First-principles data

Task: estimate the G0W0@r²SCAN (with r²SCAN's spin-orbit coupling added) result for SrZn2As2 in P-3m1.
Answer: calculated smallest direct gap from G0W0 with spin-orbit coupling 1.15 eV and calculated Eg,dir − Eg (G0W0+SOC) 0.00 eV

Q: What does G0W0@r²SCAN (with r²SCAN's spin-orbit coupling added) give for ordered HfOs2Sn0.5Si0.5 in P4/mmm?
A: The calculated smallest direct gap from G0W0 with spin-orbit coupling is 0.75 eV and the calculated Eg,dir − Eg (G0W0+SOC) is 0.26 eV.

Task: estimate the G0W0@r²SCAN result for orthorhombic TiCaO3.
Answer: calculated smallest direct gap from G0W0 with spin-orbit coupling 4.25 eV and calculated Eg,dir − Eg (G0W0+SOC) 0.00 eV

Task: estimate the G0W0@r²SCAN (with r²SCAN's spin-orbit coupling added) result for RbSrBi in P4/nmm.
Answer: calculated smallest direct gap from G0W0 with spin-orbit coupling 1.41 eV and calculated Eg,dir − Eg (G0W0+SOC) 0.00 eV

Q: What does G0W0@r²SCAN (with r²SCAN's spin-orbit coupling added) give for ordered Hg0.25Cd0.75Te in Amm2?
A: The calculated smallest direct gap from G0W0 with spin-orbit coupling is 1.06 eV and the calculated Eg,dir − Eg (G0W0+SOC) is 0.00 eV.

Q: What does G0W0@r²SCAN (with r²SCAN's spin-orbit coupling added) give for ordered Sc0.25In0.5Ga0.25N in Pmn21?
A: The calculated smallest direct gap from G0W0 with spin-orbit coupling is 2.70 eV and the calculated Eg,dir − Eg (G0W0+SOC) is 0.02 eV.

Task: estimate the G0W0@r²SCAN (with r²SCAN's spin-orbit coupling added) result for Hg5Zn3S8 in I-4m2.
Answer: calculated smallest direct gap from G0W0 with spin-orbit coupling 1.24 eV and calculated Eg,dir − Eg (G0W0+SOC) 0.00 eV

Q: What does G0W0@r²SCAN (with r²SCAN's spin-orbit coupling added) give for ordered Mg0.5Cd0.5S in P-4m2?
A: The calculated smallest direct gap from G0W0 with spin-orbit coupling is 3.73 eV and the calculated Eg,dir − Eg (G0W0+SOC) is 0.00 eV.

Task: estimate the G0W0@r²SCAN (with r²SCAN's spin-orbit coupling added) result for Li3InN2 (lithium indium nitride) in Ia-3.
Answer: calculated smallest direct gap from G0W0 with spin-orbit coupling 2.55 eV and calculated Eg,dir − Eg (G0W0+SOC) 0.00 eV

Task: estimate the G0W0@r²SCAN (with r²SCAN's spin-orbit coupling added) result for Y2Te5O13 in P-1.
Answer: calculated smallest direct gap from G0W0 with spin-orbit coupling 4.92 eV and calculated Eg,dir − Eg (G0W0+SOC) 0.08 eV

Task: estimate the G0W0@r²SCAN (with r²SCAN's spin-orbit coupling added) result for GeSe2O8 in P-3.
Answer: calculated smallest direct gap from G0W0 with spin-orbit coupling 5.49 eV and calculated Eg,dir − Eg (G0W0+SOC) 0.28 eV

Q: What does G0W0@r²SCAN (with r²SCAN's spin-orbit coupling added) give for ordered InTe0.25Se0.75 in R3m?
A: The calculated smallest direct gap from G0W0 with spin-orbit coupling is 1.27 eV and the calculated Eg,dir − Eg (G0W0+SOC) is 0.00 eV.

Q: What does G0W0@r²SCAN (with r²SCAN's spin-orbit coupling added) give for β-Ga2O3?
A: The calculated smallest direct gap from G0W0 with spin-orbit coupling is 4.94 eV and the calculated Eg,dir − Eg (G0W0+SOC) is 0.09 eV.

Q: What does G0W0@r²SCAN (with r²SCAN's spin-orbit coupling added) give for HgTe (mercury telluride) in Pnma?
A: The calculated smallest direct gap from G0W0 with spin-orbit coupling is 1.40 eV and the calculated Eg,dir − Eg (G0W0+SOC) is 0.48 eV.

Task: estimate the G0W0@r²SCAN (with r²SCAN's spin-orbit coupling added) result for CdAl4O7 in C2/c.
Answer: calculated smallest direct gap from G0W0 with spin-orbit coupling 6.15 eV and calculated Eg,dir − Eg (G0W0+SOC) 0.02 eV

Q: What does G0W0@r²SCAN (with r²SCAN's spin-orbit coupling added) give for ScGaTe3 (scandium gallium telluride) in Pnma?
A: The calculated smallest direct gap from G0W0 with spin-orbit coupling is 1.48 eV and the calculated Eg,dir − Eg (G0W0+SOC) is 0.00 eV.

Q: What does G0W0@r²SCAN (with r²SCAN's spin-orbit coupling added) give for CsRhTe2 (cesium rhodium telluride) in R-3m?
A: The calculated smallest direct gap from G0W0 with spin-orbit coupling is 1.24 eV and the calculated Eg,dir − Eg (G0W0+SOC) is 0.10 eV.

Task: estimate the G0W0@r²SCAN (with r²SCAN's spin-orbit coupling added) result for ordered AlSb0.5As0.5 in Pmm2.
Answer: calculated smallest direct gap from G0W0 with spin-orbit coupling 1.43 eV and calculated Eg,dir − Eg (G0W0+SOC) 0.00 eV

Task: estimate the G0W0@r²SCAN (with r²SCAN's spin-orbit coupling added) result for Cs2Cd2O3 (cesium cadmium oxide) in C2/m.
Answer: calculated smallest direct gap from G0W0 with spin-orbit coupling 2.60 eV and calculated Eg,dir − Eg (G0W0+SOC) 0.05 eV

Q: What does G0W0@r²SCAN (with r²SCAN's spin-orbit coupling added) give for HgAl2S4 (mercury aluminum sulfide) in Fd-3m?
A: The calculated smallest direct gap from G0W0 with spin-orbit coupling is 2.71 eV and the calculated Eg,dir − Eg (G0W0+SOC) is 0.00 eV.

Task: estimate the G0W0@r²SCAN (with r²SCAN's spin-orbit coupling added) result for SbSe2 in Cmc21.
Answer: calculated smallest direct gap from G0W0 with spin-orbit coupling 1.28 eV and calculated Eg,dir − Eg (G0W0+SOC) 0.09 eV

Q: What does G0W0@r²SCAN (with r²SCAN's spin-orbit coupling added) give for InBiO2F2 in P2/c?
A: The calculated smallest direct gap from G0W0 with spin-orbit coupling is 4.20 eV and the calculated Eg,dir − Eg (G0W0+SOC) is 0.03 eV.

Q: What does G0W0@r²SCAN (with r²SCAN's spin-orbit coupling added) give for Ag3ScI6 in P31m?
A: The calculated smallest direct gap from G0W0 with spin-orbit coupling is 3.57 eV and the calculated Eg,dir − Eg (G0W0+SOC) is 0.01 eV.

Task: estimate the G0W0@r²SCAN (with r²SCAN's spin-orbit coupling added) result for Sb3AsTe6 in P21/m.
Answer: calculated smallest direct gap from G0W0 with spin-orbit coupling 0.35 eV and calculated Eg,dir − Eg (G0W0+SOC) 0.07 eV

Q: What does G0W0@r²SCAN (with r²SCAN's spin-orbit coupling added) give for ordered Hg0.5Zn0.5Se in I-42d?
A: The calculated smallest direct gap from G0W0 with spin-orbit coupling is 0.91 eV and the calculated Eg,dir − Eg (G0W0+SOC) is 0.00 eV.

Task: estimate the G0W0@r²SCAN (with r²SCAN's spin-orbit coupling added) result for ZnSeO4 in Pnma.
Answer: calculated smallest direct gap from G0W0 with spin-orbit coupling 5.45 eV and calculated Eg,dir − Eg (G0W0+SOC) 0.04 eV

Q: What does G0W0@r²SCAN (with r²SCAN's spin-orbit coupling added) give for MgCa4Te3Se2 in C2/m?
A: The calculated smallest direct gap from G0W0 with spin-orbit coupling is 3.58 eV and the calculated Eg,dir − Eg (G0W0+SOC) is 0.23 eV.

Task: estimate the G0W0@r²SCAN (with r²SCAN's spin-orbit coupling added) result for YSiTe3 in P-1.
Answer: calculated smallest direct gap from G0W0 with spin-orbit coupling 2.72 eV and calculated Eg,dir − Eg (G0W0+SOC) 0.32 eV

Task: estimate the G0W0@r²SCAN (with r²SCAN's spin-orbit coupling added) result for Mg3BeTe4 (magnesium beryllium telluride) in I-42m.
Answer: calculated smallest direct gap from G0W0 with spin-orbit coupling 3.71 eV and calculated Eg,dir − Eg (G0W0+SOC) 0.00 eV

Q: What does G0W0@r²SCAN (with r²SCAN's spin-orbit coupling added) give for AlCa3LiAs2S2 in P2/m?
A: The calculated smallest direct gap from G0W0 with spin-orbit coupling is 2.31 eV and the calculated Eg,dir − Eg (G0W0+SOC) is 0.04 eV.

Q: What does G0W0@r²SCAN (with r²SCAN's spin-orbit coupling added) give for ScAlTe3 (scandium aluminum telluride) in Cmc21?
A: The calculated smallest direct gap from G0W0 with spin-orbit coupling is 1.71 eV and the calculated Eg,dir − Eg (G0W0+SOC) is 0.00 eV.

Q: What does G0W0@r²SCAN (with r²SCAN's spin-orbit coupling added) give for PbO (lead oxide) in Aem2?
A: The calculated smallest direct gap from G0W0 with spin-orbit coupling is 3.17 eV and the calculated Eg,dir − Eg (G0W0+SOC) is 0.26 eV.